[HISS] Si replacing C near the interface between nitrided SiO2 and the 4H-SiC(11-20) substrate, distance to interface 2: 5.3 Å, within 4H-SiC, site coordination: 4 Si (remark: one site in one model; one charge is only metastable; the same calculation in HSE06 missed its lab check): transition level above valence band of 4H-SiC (+2/+1) = -0.09 eV
[HSE06] C vacancy near the interface of Al2O3 on the (0001) face of 4H-SiC, site bound to 4 Si in 4H-SiC, 1.4 Å from interface 1, where its (0001) silicon face meets Al2O3 (remark: one site in one model; a metastable level; the defect moves or rebonds away from this site; this method missed its lab check): transition level above valence band of 4H-SiC (+2/+1) = 2.12 eV, transition level below conduction band of 4H-SiC (+2/+1) = 1.02 eV, transition level above valence band of amorphous Al2O3 (+2/+1) = 3.71 eV, transition level below conduction band of amorphous Al2O3 (+2/+1) = 1.73 eV, transition level above valence band of 4H-SiC (+1/0) = 1.80 eV, transition level below conduction band of 4H-SiC (+1/0) = 1.33 eV